CHA-type AlPO4 with Si and a proton
functional: the DFT code (rVV10)
host–guest binding energy for NH3: 140 kJ/mol
host–guest binding energy for H2O: 93.0 kJ/mol
host–guest binding energy for PH3: 64.0 kJ/mol
limiting pore aperture: 3.4 Å